First-principles data

parallel bilayer WSi2N4, AbBcBbA BcCaCcB → AbBcBbA CaAbAaC sliding, 4 GPa pressure applied perpendicular to the layers, first letter is the lowest site, anion sites in capitals
functional: r2SCAN+rVV10
remark: not checked against measurements
C11 component of the monolayer's 2D stiffness tensor: 601.3 N/m
C12 component of the monolayer's 2D stiffness tensor: 168.4 N/m